{"compound": "LiScTaS4", "space_group": "P2/m", "method": "DFT-PBEsol", "mean distance between the tantalum site and the 6 closest atoms [Å]": 2.468}
{"compound": "Na2TaO3", "space_group": "C2/m, no. 12", "method": "DFT-r2SCAN", "mean distance between the tantalum site and the 6 closest atoms [Å]": 2.103}
{"compound": "Ta4VCr2N7", "space_group": "C2/m", "method": "DFT-PBEsol", "remark": "doubtful", "mean distance between the tantalum site and the 6 closest atoms [Å]": 2.150}
{"compound": "WTa3S3Se5", "space_group": "Pm, no. 6", "method": "PBE+D3(BJ)", "mean distance between the tantalum site and the 6 closest atoms [Å]": 2.533}
{"compound": "AlTaP2Cl2", "space_group": "P2/m, no. 10", "method": "DFT-PBEsol", "mean distance between the tantalum site and the 6 closest atoms [Å]": 2.486}